r²SCAN+rVV10 gives Ni substituting for Co in CoAsO4 (Pnc2) (1 in 4) a net spin magnetic moment per cell of 1 μB and a maximum spin magnetic moment on a single atom of 1.052 μB.